Formula & Case & Theory & Remark & Distance from the added H to the nearest O (after relaxation) [Å] & Distance from the added H to the nearest Hf (after relaxation) [Å] \\
\hline
shorted metal-ferroelectric-metal structure of Pca2_1 Hf0.5Zr0.5O2(111) with Ru(0001) as top and bottom electrodes & 6 cation planes thick, ordered alloy, hcp Ru strained to fit the film, abrupt single-domain model, polarization counted from cubic fluorite, polarized from bottom to top, with one added H atom just under cation plane 3 from the bottom (by its place in the cubic fluorite), one per 45 Å², neutral cell & r2SCAN+rVV10 & not checked against measurements & 0.97 & 2.42 \\